formula	theory	remark	thermochemical threshold at 0 K [eV]
dissociation of an isolated WH2F2 molecule into WHF2 and H⁻ upon capture of a free electron	r2SCAN-D4//ωB97X-D3(BJ)	not checked against measurements; a ground state's spin is unsure	2.33
the gas-phase dissociative electron attachment e⁻ + NiF3 → NiF2⁻ + F	PBE0-D3(BJ)//ωB97X-D3(BJ)	not checked against measurements	-0.20
gas-phase InCl3⁺ production via e⁻ + InCl3(OH2) → InCl3⁺ + H2O + 2e⁻	CCSD(T)//ωB97X-D3(BJ)	not checked against measurements	11.91
the gas-phase dissociative electron attachment e⁻ + InH2 → InH⁻ + H	B2GP-PLYP-D3(BJ)//ωB97X-D3(BJ)	not checked against measurements	1.06